Calculated properties

Within SevenNet-0 (machine-learned potential), V$_{15}$Co (#65) (remark: doubtful: it relaxed to a cell whose proportions differ from the given one's by over 8%) is found to have a cell volume per atom of 13.2 Å^3/atom. La$_{3}$In$_{2}$Ga (#164) was studied in PBEsol, where its cell volume per atom equals 28.3 Å^3/atom.